Calculations on SnSi3Ge6 (space group Cm) (+2.25% shear strain between [010] and [100]) with r2SCAN yield a lowest optical phonon at the zone centre (negative if imaginary) of 70.12 cm⁻¹. With MACE-MPA-0 (machine-learned potential), we obtain for Y3IrZn2 (space group P4/mmm) a lowest optical phonon at the zone centre (negative if imaginary) of 67.71 cm⁻¹.